Calculated properties

| formula | symmetry | case | theory | remark | result |
|---|---|---|---|---|---|
| C on O's site with added H near the interface of amorphous HfO2 on amorphous InGaZnO4 | - | 6.7 Å into the amorphous InGaZnO4 from interface 1 | TASK | one site in one model; one charge is only metastable; the glass itself may hold the carrier; the passivant doesn't stay bonded at the defect; includes a wider rearrangement of the stack; an unsure charge correction; its depth differs with its charge; the same calculation in HSE06 missed its lab check | (+5/+4) charge transition level above the VBM of amorphous InGaZnO₄ 3.41 eV |
| zinc-blende GaP | F-43m | Cd on Ga's site next to Mg on Ga's site, charge -1, spin 1/2, about Cs symmetry, nucleus: Ga with 4 P at 2.30 to 2.37 Å, 2.3 Å from the atom with the most spin, mean of 2 alike | PBEsol on HSE06 geometries | the isotropic part lacks core polarization | isotropic hf interaction constant a of ⁶⁹Ga -24.7 MHz; b(⁶⁹Ga) (axial hf term, A∥ = a + 2b) -0.96 MHz |
| α-quartz SiO₂(0001) with 9.7 geminal silanols per nm², after adding 2.8 HCl per nm² | - | one impact of a neutral 50 eV Ar atom, incident along the normal, on a line that passes 1.88 Å from Cl 2.1 Å above the top and 0.48 Å from H 0.6 Å above the top, slab at 0 K | r2SCAN molecular dynamics | the total energy wasn't well conserved; the slab is thin for this impact; one trajectory, not a mean | final kinetic energy of the remaining atoms after 347 fs 9.96 eV; end-of-run PE gain (after 347 fs) 17.38 eV; dissipated energy E_diss from damping that mimics the surrounding solid (end of run, 347 fs) 19.90 eV |
| H interstitial in an amorphous In-Sc mixed oxide (In:Sc = 5:1 by moles of metal) | - | average over sites | DFT-r2SCAN | a learned potential made the glass; not checked against measurements | lowest single-hop barrier, charge +1, proton hopping to another O 0.60 eV |
| hexagonal lanthana | P3̄m1 | Al–F defect pair (Al_La–F_O), charge +1, on the O site with 6 La at 2.73 Å, atom: F with 5 La at 2.56 to 2.88 Å and 6 O at 2.95 to 3.21 Å, part of the defect | DFT-r2SCAN | - | ground-state q_Bader(F) -0.85 e |
| inward hopping of N atoms at the NiSi(010) surface with Ni/Si termination | - | b < a < c convention, N at 1.7 atoms/nm², from its ground-state adsorption site into its ground-state site within 2.15 Å | r2SCAN+rVV10 + harmonic transition-state theory on rescaled rev-vdW-DF2 geometries and vibrations | not checked against measurements; a whole plane shifted sideways, so it may depend on the slab's size | lg(k/s⁻¹) at 200 °C -12.5; lg(k/s⁻¹) at 300 °C -8.0; lg(k/s⁻¹) at 400 °C -4.9 |
| bare Ni(111) substrate | - | ordered monolayer of the thiol C12H26S (R-SH → RS* + ½ H2, R = dodecyl), molecular coverage 4.81 nm⁻², 1 per periodic cell | r2SCAN+rVV10 on rev-vdW-DF2 geometries | this kind of calculation missed its lab check; such changes were mostly too negative | work function change upon coating -1.42 eV |
| the fourth transition state in the aqueous cleavage of the Ge-Ge bond of Ge(OH)F2-GeH3 (a cluster model of germanium) by HF2⁻ | - | 3 further explicit waters, etchant at 1 mol/L, associative path; at this point: 2 H transfers | ωB97M-V/SMD//B3LYP-D4 | - | intrinsic atomic orbital partial charge on the central germanium atom 1.91 e; intrinsic atomic orbital (IAO) charge of the departing germanium -0.32 e |
| corundum (aluminum oxide) | - | Ru interstitial, charge +1, spin 1/2, about Ci symmetry, nucleus: Ru with 6 O at 2.08 to 2.23 Å and 2 Al at 2.23 to 2.24 Å, part of the defect and with the most spin | DFT-HSE06 | transition-metal guests' couplings missed their lab check; the orbital term is left out, and may be large | ¹⁰¹Ru isotropic hyperfine constant 42.5 MHz; axial component b of the ¹⁰¹Ru hyperfine tensor (A∥ = A_iso + 2b) -34.0 MHz |
| wurtzite AlN | P63mc | interstitial Al, charge +3, Cs symmetry | RPBE at r2SCAN's lattice | - | shortest Al–N bond length at the defect 1.835 Å |
| HCOOH* → HCO* + OH* on Ru(0001) precovered with 5.9 O atoms/nm² | - | slab cell with a surface area of 1.02 nm² | rev-vdW-DF2 | this method missed its lab check on clean surfaces' barriers; the barrier may be too high, as the path starts above the reactants' lowest state | ETS − EIS, with the adsorbed reactant as initial state 0.84 eV; reverse activation energy relative to the separately adsorbed products 0.77 eV; transition-state destabilisation relative to the clean surface, both energies referenced to the gas (positive = less stable) 0.42 eV |
| glassy La₂Si₂O₇ | - | reaction Si-O + NH3 → Si-NH2 + H-O of one molecule with one Si-O bond, attack at Si with 4 O nearest neighbors, breaking a typical 1.71 Å bond to O, which has 2 Si and 1 La neighbors and bond angles of 88° and 127° with that bond | PBE0-D3(BJ) on r2SCAN+rVV10 geometries | not checked against measurements; a learned potential made the glass; other bonds change too; the search is unsure in glasses with a metal; includes a lasting rearrangement of the glass | encounter complex energy relative to the infinitely separated molecule and glass 0.57 eV |
| In-Zn-O in the amorphous phase (In:Zn at. ratio 1:1) | - | O atom (bonded to 1 In and 3 Zn at 1.93 to 2.29 Å), quenched, defect-free, sample ID 5 | r2SCAN with semicore states | such values missed their lab check; a learned potential made the glass | ¹⁷O NMR quadrupolar coupling parameter C_Q -2.65 MHz |
| wurtzite-type Ga₀.₆₇Sc₀.₃₃N(0001) capacitor with Ir-terminated IrAl(001) electrodes at zero bias | - | single-domain ordered alloy film of 8 cation planes, less abundant cation in zigzag chains, atomically sharp contacts to CsCl-type IrAl strained to the film | PBEsol with a finer k-mesh on r2SCAN+rVV10 geometries | the same calculation in HSE06 missed its lab check | electron SBH at the interface on the tail side of the polarization vector 1.78 eV; Φn (P pointing toward the interface) 1.63 eV; hole injection barrier at the electrode from which the polarization points away 1.26 eV; hole Schottky barrier height with polarization pointing toward the interface 1.41 eV |
| Ge(111) covered by 1 ML F (one per top Ge atom) | - | etch step (*Ge)3GeF + H2O(g) → (*Ge)2GeF(OH) + *GeH (H2O breaking the Ge-Ge back bond), 1.25 nm² slab cell | RPBE//r2SCAN+rVV10 | not checked against measurements | pre-reaction adsorption energy, negative for a bound state 0.02 eV; reaction energy from the separated reactants to the product 1.10 eV |
| (0001)-oriented β-Si₃N₄ with 6.0 OH and 6.0 NH surface species per nm² | - | band of the rock of CH3 bonded to N (the 3rd highest in wavenumber of 3 such; 6 modes per cell) at the reacting site after the step O-H* + Hf(NMe2)4 → O-Hf(NMe2)3* + HNMe2, 1.5 nm² per periodic cell | DFT-PBEsol | not checked against measurements; the product may have lower forms; rough, from few k-points | integrated IR absorption intensity per cell, summed over both in-plane polarisations 6.4 km/mol |
| In-Zn-O in the amorphous phase (In:Zn at. ratio 1:2) | - | O atom (bonded to 2 In and 2 Zn at 1.95 to 2.19 Å), quenched, defect-free, sample ID 4 | r2SCAN with semicore states | such values missed their lab check; a learned potential made the glass | ¹⁷O NMR quadrupolar coupling parameter C_Q 4.92 MHz |
| interstitial-type O defect near the boundary of non-crystalline ZrO₂ on non-crystalline Al₂O₃ | - | distance 5.3 Å into a-ZrO₂ from interface 1, bonding: 3 Zr (charge +2), 3 Zr (charge -2), EF = VBM of a-ZrO₂, referenced to O₂ molecules | HISS | one site in one model; not converged with the cell's size; its depth differs with its charge; not checked against measurements | E_f (q = -2) 5.34 eV |
| In-Zn-O in the amorphous phase (In:Zn at. ratio 1:3) | - | metal with a share of the trapped electrons at an O vacancy (charge 0) | HSE06 on r2SCAN geometries | such values missed their lab check, which had only other elements; a learned potential made the glass; most sites may ionize in a larger cell; some sites include a lasting rearrangement of the glass | mean magnitude of the ¹¹⁵In quadrupolar coupling constant C_Q over 23 sites where that atom is In 224 MHz; lowest absolute value of C_Q(¹¹⁵In) across 23 sites occupied by indium 117 MHz; ¹¹⁵In C_Q magnitude (max. of 23 In sites) 311 MHz; 1σ scatter of absolute ¹¹⁵In C_Q values over 23 sites occupied by In 55 MHz; site-averaged magnitude of C_Q for ¹¹⁵In coordinated to 3 O (3 sites) 284 MHz; site-averaged magnitude of C_Q for ¹¹⁵In coordinated to 4 O (15 sites) 211 MHz |
| non-crystalline Ga₂O₃ | - | metal with a share of the trapped electrons at interstitial H (charge -1; with two electrons trapped on metals) | LAK ΔSCF on r2SCAN geometries | not checked against measurements; a learned potential made the glass; without the cell's charged background, about 0.2 eV higher per unit of positive charge; some sites may ionize in a larger cell; most sites include a lasting rearrangement of the glass | average Ga 2p chemical shift at 60 gallium sites from the mean gallium binding energy in the defect-free film -0.61 eV; Ga 2p CLS (min. of 60 Ga sites, site BE minus average Ga BE in the defect-free film) -1.67 eV; Ga 2p chemical shift with respect to the average Ga 2p binding energy in the defect-free film, highest of 60 sites where that atom is gallium 0.22 eV; average Ga 2p binding energy shift of the 45 Ga atoms coordinated by 3 O, with respect to the Ga average in the defect-free film -0.62 eV; average Ga 2p binding energy shift of the 14 Ga atoms coordinated by 4 O, with respect to the Ga average in the defect-free film -0.64 eV |
| Ga vacancy near the interface between SiO₂ and GaN(11̄00) | - | interface 1, 6.3 Å into GaN, 4×N coordination | DFT-HSE06 | one site in one model; this method missed its lab check | vertical transition level relative to the valence band maximum of GaN, q = -1 → -2 2.45 eV; lattice relaxation energy following the vertical -1 → -2 transition 0.60 eV; vertical transition level relative to the valence band maximum of GaN, q = -2 → -1 1.36 eV; lattice relaxation energy following the vertical -2 → -1 transition 0.49 eV; ΔQ = (Σ mi ΔR_i²)^½ between charge states -1 and -2 1.8 amu^½ Å |
| Ga-Zn-O in the amorphous phase (Ga:Zn at. ratio 1:1) | - | Zn atom (bonded to 5 O; 2.57 Å from the defect) at an O vacancy holding two H (charge +2; as one H on metal and a hydroxyl; the missing O was bonded to 2 Ga and 1 Zn; nearest metals Ga at 1.5 Å, Zn at 2.4 Å, Ga at 2.5 Å, Zn at 3.1 Å and Zn at 3.3 Å) | LAK on r2SCAN geometries | such values missed their lab check; a learned potential made the glass | ⁶⁷Zn quadrupolar coupling constant C_Q 18.5 MHz |
| cubic rocksalt (B1) GaN with magnesium and germanium substituting 16.7% and 16.7% of the cations, respectively | - | zero pressure, one Ga₃₂Mg₈Ge₈N₄₈ SQS | DFT (LDA) | the same calculation in r2SCAN+rVV10 missed its lab check | relative energy with respect to the wurtzite phase 622.1 meV per formula unit |
| wurtzite ZnO | P63mc | Pt on Zn's site, net spin 1 μB at charge +1 and 0 μB at charge 0 | DD-r2SCAN | the spin is unsure; such values missed their lab check | spectral width of the emission at T = 0 K (h⁺ capture, initial q = 0) 0.41 eV |